Within HSE06+D3(BJ), BiSb3Se4Te2 (Pm) is found to have a calculated Eg (direct) of 0.666 eV and a directionally averaged hole effective mass (harmonic mean) of 0.142 m_0.
Within WC, Li2InAlSe4 (I-4, #82) is found to have a mean atomic volume of 24.7 Å3/atom.
Within PET-MAD-S 1.6 (machine-learned potential), CdZn3SeS3 (Amm2, #38) is found to have a mean atomic volume of 21.7 Å3/atom.
Within r2SCAN, BaPt2As (I-42d) (at 0.5 GPa) (remark: doubtful) is found to have a density of electronic states g(E) within roughly 0.2 eV on either side of the Fermi level of 0.273 states/eV per atom.
Within r2SCAN, ordered AlAs0.5Sb0.5 (P3m1, #156) ((0001) plane strained biaxially by +1%, remaining dimensions unchanged) is found to have a strain energy of 2.501 meV/atom and an average in-plane stress (tensile positive) of 1.511 GPa.
Sr5Mg (P4/mmm) was studied in PBEsol (remark: doubtful), where its intrinsic resistivity at 300 K equals 53.1 μΩ-cm.
Within r2SCAN+D3(BJ), SnTi2S2Se4 (C2, #5) is found to have a theoretical density of 4.832 g/cm³, a mean nearest-neighbour distance of 2.506 Å, a cell length a of 6.210 Å, a unit-cell parameter b of 10.96 Å, a lattice constant c of 6.006 Å and a conventional unit-cell parameter β of 90.44 degrees.
Within r2SCAN, NiAuCu2Sn8 (I4/mmm, #139) is found to have a cell length a of 6.471 Å, a lattice constant c of 12.88 Å, a theoretical density of 8.203 g/cm³ and a mean nearest-neighbour distance of 2.754 Å.
ordered Mg0.75Zn0.25Se (I-42m, #121) was studied in r2SCAN+rVV10+SOC, where its E_form equals -1.28 eV/atom.
Within PBEsol, SrCd3S4 (P4/mmm, #123) (remark: without LO-TO splitting) is found to have a maximum zone-center phonon frequency (no LO-TO splitting) of 293 cm^-1.
Mn3FeNi2Al6 (Cmmm, #65) was studied in PBEsol+DMFT, where its maximum PM-phase persistent d-shell moment equals 2.233 μB and its maximum short-time (τ = 0) d-shell moment equals 2.727 μB.
ZrPt2Zn (P4/mmm, #123) was studied in BLYP, where its lowest optical phonon frequency at Γ (imaginary shown as negative) equals -46.16 cm^-1.
Ba3Ca3Sr2Ta4O18 (P-6, #174) was studied in r2SCAN+D3(BJ) (remark: doubtful: the cell and its end members may not have kept one structure), where its alloy formation enthalpy from the P63/m parent compounds Ba3SrTa2O9 and Ca3SrTa2O9 equals 33.94 meV/atom.
SrPt2ZnCd (I-4m2, #119) was studied in PBEsol, where its c33 equals 150.4 GPa, its c44 equals 26.49 GPa, its intraband plasma frequency ωp (isotropic average) equals 5.019 eV, its Drude plasma frequency for light polarized in the basal plane equals 4.617 eV, its ωp ∥ c equals 5.740 eV and its directionally averaged resistivity–mean free path product equals 15.22 10⁻¹⁶ Ω m².
Within PBEsol, Ti3Si5 (P-62m, #189) is found to have a basal-plane ρe-ph at room temperature of 73.62 μΩ-cm, a phonon contribution to the c-axis resistivity at room temperature of 88.07 μΩ-cm, a λe-ph of 0.762 and an electronic mean free path at room temperature of 3.361 nm.
Cu2HfP2 (P-3m1, #164) (at a pressure of 2 GPa) was studied in r2SCAN-L, where its mean atomic volume equals 15.1 Å3/atom.